First-principles data

Q: What does DFT (r2SCAN) give for Ni2Sn2Sb (P21/m)?
A: The plasma frequency is 4.48 eV, the rms Fermi velocity is 5.91 ×10⁵ m/s, the resistivity times mean free path is 15.5 ×10⁻¹⁶ Ω m², the lowest plasma frequency is 3.72 eV, the highest plasma frequency is 5.34 eV and the resistivity times mean free path along best axis is 11.4 ×10⁻¹⁶ Ω m².

Q: What does DFT (r2SCAN) give for Cs₂Mg₃ScF₁₂ (cesium magnesium scandium fluoride) (#166)?
A: The plasma frequency is 0.66 eV, the rms Fermi velocity is 0.70 ×10⁵ m/s, the resistivity times mean free path is 82.2 ×10⁻¹⁶ Ω m², the lowest plasma frequency is 0.14 eV, the highest plasma frequency is 0.80 eV and the resistivity times mean free path along best axis is 55.9 ×10⁻¹⁶ Ω m².

Q: What does DFT (r2SCAN) give for BaCuAuP (barium copper gold phosphide) (#129)?
A: The plasma frequency is 4.14 eV, the rms Fermi velocity is 5.81 ×10⁵ m/s, the resistivity times mean free path is 20.3 ×10⁻¹⁶ Ω m², the lowest plasma frequency is 0.87 eV, the highest plasma frequency is 5.03 eV and the resistivity times mean free path along best axis is 13.9 ×10⁻¹⁶ Ω m².

Task: estimate the DFT (r2SCAN) result for ordered CaPd₂Ga₁.₅Al₀.₅ (#115).
Answer: plasma frequency 4.70 eV, rms Fermi velocity 5.83 ×10⁵ m/s, resistivity times mean free path 13.8 ×10⁻¹⁶ Ω m², lowest plasma frequency 4.15 eV, highest plasma frequency 4.95 eV and resistivity times mean free path along best axis 11.8 ×10⁻¹⁶ Ω m²

Q: What does DFT (r2SCAN) give for Ba2CoIrGa6 (R-3m)?
A: The plasma frequency is 1.79 eV, the rms Fermi velocity is 3.10 ×10⁵ m/s, the resistivity times mean free path is 51.3 ×10⁻¹⁶ Ω m², the lowest plasma frequency is 1.51 eV, the highest plasma frequency is 1.91 eV and the resistivity times mean free path along best axis is 44.5 ×10⁻¹⁶ Ω m².

Task: estimate the DFT (r2SCAN) result for Ti3Rh2Sn3 (P-62m).
Answer: plasma frequency 3.22 eV, rms Fermi velocity 3.21 ×10⁵ m/s, resistivity times mean free path 17.4 ×10⁻¹⁶ Ω m², lowest plasma frequency 2.30 eV, highest plasma frequency 3.59 eV and resistivity times mean free path along best axis 14.7 ×10⁻¹⁶ Ω m²

Q: What does DFT (r2SCAN) give for YSc₂Pd₄In intermetallic (#166)?
A: The plasma frequency is 4.11 eV, the rms Fermi velocity is 4.84 ×10⁵ m/s, the resistivity times mean free path is 15.1 ×10⁻¹⁶ Ω m², the lowest plasma frequency is 3.96 eV, the highest plasma frequency is 4.38 eV and the resistivity times mean free path along best axis is 13.7 ×10⁻¹⁶ Ω m².

Q: What does DFT (r2SCAN) give for YAu₆In₂ intermetallic (#12)?
A: The plasma frequency is 4.81 eV, the rms Fermi velocity is 7.37 ×10⁵ m/s, the resistivity times mean free path is 16.9 ×10⁻¹⁶ Ω m², the lowest plasma frequency is 4.44 eV, the highest plasma frequency is 5.06 eV and the resistivity times mean free path along best axis is 15.5 ×10⁻¹⁶ Ω m².

Task: estimate the DFT (r2SCAN) result for ordered NbAs₀.₅P₀.₅ (#44).
Answer: plasma frequency 1.69 eV, rms Fermi velocity 4.41 ×10⁵ m/s, resistivity times mean free path 83.4 ×10⁻¹⁶ Ω m², lowest plasma frequency 0.92 eV, highest plasma frequency 2.08 eV and resistivity times mean free path along best axis 55.7 ×10⁻¹⁶ Ω m²

Task: estimate the DFT (r2SCAN) result for Sr₂Ir₄GaSn₃ intermetallic (#115).
Answer: plasma frequency 3.78 eV, rms Fermi velocity 5.27 ×10⁵ m/s, resistivity times mean free path 18.8 ×10⁻¹⁶ Ω m², lowest plasma frequency 2.79 eV, highest plasma frequency 4.18 eV and resistivity times mean free path along best axis 15.2 ×10⁻¹⁶ Ω m²

Task: estimate the DFT (r2SCAN) result for LaRuSiN (#129).
Answer: plasma frequency 2.44 eV, rms Fermi velocity 4.16 ×10⁵ m/s, resistivity times mean free path 36.2 ×10⁻¹⁶ Ω m², lowest plasma frequency 2.38 eV, highest plasma frequency 2.47 eV and resistivity times mean free path along best axis 33.1 ×10⁻¹⁶ Ω m²

Task: estimate the DFT (r2SCAN) result for MgZr₆N (magnesium zirconium nitride) (#2).
Answer: plasma frequency 2.20 eV, rms Fermi velocity 2.23 ×10⁵ m/s, resistivity times mean free path 25.0 ×10⁻¹⁶ Ω m², lowest plasma frequency 1.76 eV, highest plasma frequency 2.53 eV and resistivity times mean free path along best axis 20.3 ×10⁻¹⁶ Ω m²

Q: What does r2SCAN+rVV10 give for EuCdBi₂ intermetallic (#139)?
A: The plasma frequency is 2.81 eV, the rms Fermi velocity is 4.01 ×10⁵ m/s, the resistivity times mean free path is 33.0 ×10⁻¹⁶ Ω m², the lowest plasma frequency is 0.97 eV, the highest plasma frequency is 3.37 eV and the resistivity times mean free path along best axis is 24.6 ×10⁻¹⁶ Ω m².

Task: estimate the DFT (r2SCAN) result for NaPdPu2S4 (Cmcm).
Answer: plasma frequency 1.00 eV, rms Fermi velocity 1.15 ×10⁵ m/s, resistivity times mean free path 74.0 ×10⁻¹⁶ Ω m², lowest plasma frequency 0.50 eV, highest plasma frequency 1.48 eV and resistivity times mean free path along best axis 33.8 ×10⁻¹⁶ Ω m²

Task: estimate the DFT (r2SCAN) result for LaMg₂Ni₂ intermetallic (#12).
Answer: plasma frequency 3.92 eV, rms Fermi velocity 4.49 ×10⁵ m/s, resistivity times mean free path 15.2 ×10⁻¹⁶ Ω m², lowest plasma frequency 3.37 eV, highest plasma frequency 4.31 eV and resistivity times mean free path along best axis 13.2 ×10⁻¹⁶ Ω m²

Task: estimate the DFT (r2SCAN) result for SrGe (strontium germanide) (#62).
Answer: plasma frequency 2.15 eV, rms Fermi velocity 4.74 ×10⁵ m/s, resistivity times mean free path 52.8 ×10⁻¹⁶ Ω m², lowest plasma frequency 1.66 eV, highest plasma frequency 2.54 eV and resistivity times mean free path along best axis 39.0 ×10⁻¹⁶ Ω m²

Task: estimate the DFT (r2SCAN) result for Pd₈Sb₂Se (#12).
Answer: plasma frequency 3.67 eV, rms Fermi velocity 4.86 ×10⁵ m/s, resistivity times mean free path 18.8 ×10⁻¹⁶ Ω m², lowest plasma frequency 2.51 eV, highest plasma frequency 4.13 eV and resistivity times mean free path along best axis 14.1 ×10⁻¹⁶ Ω m²

Q: What does DFT (r2SCAN) give for Th₂RuPt₃Si₄ (thorium ruthenium platinum silicide) (#115)?
A: The plasma frequency is 3.45 eV, the rms Fermi velocity is 5.34 ×10⁵ m/s, the resistivity times mean free path is 23.0 ×10⁻¹⁶ Ω m², the lowest plasma frequency is 2.23 eV, the highest plasma frequency is 3.92 eV and the resistivity times mean free path along best axis is 18.1 ×10⁻¹⁶ Ω m².

Q: What does r2SCAN+rVV10 give for KCePuS₄ (potassium cerium plutonium sulfide) (#74)?
A: The plasma frequency is 0.20 eV, the rms Fermi velocity is 0.14 ×10⁵ m/s, the resistivity times mean free path is 219 ×10⁻¹⁶ Ω m², the lowest plasma frequency is 0.12 eV, the highest plasma frequency is 0.29 eV and the resistivity times mean free path along best axis is 123 ×10⁻¹⁶ Ω m².

Task: estimate the DFT (r2SCAN) result for ScHfCu₂ intermetallic (#225).
Answer: plasma frequency 4.56 eV, rms Fermi velocity 4.07 ×10⁵ m/s and resistivity times mean free path 10.3 ×10⁻¹⁶ Ω m²

Task: estimate the DFT (r2SCAN) result for Pd5Sb (Cmmm).
Answer: plasma frequency 4.54 eV, rms Fermi velocity 4.75 ×10⁵ m/s, resistivity times mean free path 12.5 ×10⁻¹⁶ Ω m², lowest plasma frequency 4.16 eV, highest plasma frequency 4.99 eV and resistivity times mean free path along best axis 10.6 ×10⁻¹⁶ Ω m²

Task: estimate the DFT (r2SCAN) result for ScMgZn₂ intermetallic (#225).
Answer: plasma frequency 5.70 eV, rms Fermi velocity 8.24 ×10⁵ m/s and resistivity times mean free path 12.6 ×10⁻¹⁶ Ω m²

Q: What does DFT (r2SCAN) give for Pt4Zn4Ga3 (Immm)?
A: The plasma frequency is 5.66 eV, the rms Fermi velocity is 6.88 ×10⁵ m/s, the resistivity times mean free path is 12.7 ×10⁻¹⁶ Ω m², the lowest plasma frequency is 5.28 eV, the highest plasma frequency is 5.90 eV and the resistivity times mean free path along best axis is 12.1 ×10⁻¹⁶ Ω m².

Q: What does DFT (r2SCAN) give for Zr₆ZnIn₅ intermetallic (#65)?
A: The plasma frequency is 4.40 eV, the rms Fermi velocity is 4.93 ×10⁵ m/s, the resistivity times mean free path is 13.2 ×10⁻¹⁶ Ω m², the lowest plasma frequency is 3.24 eV, the highest plasma frequency is 4.91 eV and the resistivity times mean free path along best axis is 11.0 ×10⁻¹⁶ Ω m².

Q: What does DFT (r2SCAN) give for Ca₂Zn₄InGe₃ (calcium zinc indium germanide) (#115)?
A: The plasma frequency is 4.36 eV, the rms Fermi velocity is 8.83 ×10⁵ m/s, the resistivity times mean free path is 25.8 ×10⁻¹⁶ Ω m², the lowest plasma frequency is 1.24 eV, the highest plasma frequency is 5.27 eV and the resistivity times mean free path along best axis is 18.0 ×10⁻¹⁶ Ω m².

Q: What does DFT (r2SCAN) give for Sc₁₀Sn₃Sb₃ (scandium tin antimonide) (#189)?
A: The plasma frequency is 1.96 eV, the rms Fermi velocity is 2.15 ×10⁵ m/s, the resistivity times mean free path is 29.1 ×10⁻¹⁶ Ω m², the lowest plasma frequency is 1.95 eV, the highest plasma frequency is 2.00 eV and the resistivity times mean free path along best axis is 29.1 ×10⁻¹⁶ Ω m².

Q: What does r2SCAN+rVV10 give for Ba₂AlBiAs (barium aluminum bismuth arsenide) (#11)?
A: The plasma frequency is 2.61 eV, the rms Fermi velocity is 5.01 ×10⁵ m/s, the resistivity times mean free path is 38.8 ×10⁻¹⁶ Ω m², the lowest plasma frequency is 0.83 eV, the highest plasma frequency is 4.27 eV and the resistivity times mean free path along best axis is 15.0 ×10⁻¹⁶ Ω m².

Q: What does DFT (r2SCAN) give for Ba2PdPt3Ge4 (P-4m2)?
A: The plasma frequency is 4.09 eV, the rms Fermi velocity is 5.22 ×10⁵ m/s, the resistivity times mean free path is 16.2 ×10⁻¹⁶ Ω m², the lowest plasma frequency is 2.63 eV, the highest plasma frequency is 4.65 eV and the resistivity times mean free path along best axis is 12.1 ×10⁻¹⁶ Ω m².

Task: estimate the DFT (r2SCAN) result for La2PtZn4Ge3 (P-4m2).
Answer: plasma frequency 3.77 eV, rms Fermi velocity 5.47 ×10⁵ m/s, resistivity times mean free path 21.1 ×10⁻¹⁶ Ω m², lowest plasma frequency 2.27 eV, highest plasma frequency 4.33 eV and resistivity times mean free path along best axis 17.1 ×10⁻¹⁶ Ω m²

Task: estimate the DFT (r2SCAN) result for BiTiS2 (P2/c).
Answer: plasma frequency 4.78 eV, rms Fermi velocity 5.89 ×10⁵ m/s, resistivity times mean free path 14.2 ×10⁻¹⁶ Ω m², lowest plasma frequency 3.96 eV, highest plasma frequency 5.17 eV and resistivity times mean free path along best axis 12.6 ×10⁻¹⁶ Ω m²

Q: What does DFT (r2SCAN) give for MnRh₆Sn intermetallic (#123)?
A: The plasma frequency is 3.27 eV, the rms Fermi velocity is 2.64 ×10⁵ m/s, the resistivity times mean free path is 13.9 ×10⁻¹⁶ Ω m², the lowest plasma frequency is 3.22 eV, the highest plasma frequency is 3.36 eV and the resistivity times mean free path along best axis is 12.7 ×10⁻¹⁶ Ω m².

Q: What does DFT (r2SCAN) give for Fe₂Si₃ (iron silicide) (#164)?
A: The plasma frequency is 4.83 eV, the rms Fermi velocity is 4.11 ×10⁵ m/s, the resistivity times mean free path is 9.45 ×10⁻¹⁶ Ω m², the lowest plasma frequency is 4.26 eV, the highest plasma frequency is 5.09 eV and the resistivity times mean free path along best axis is 8.75 ×10⁻¹⁶ Ω m².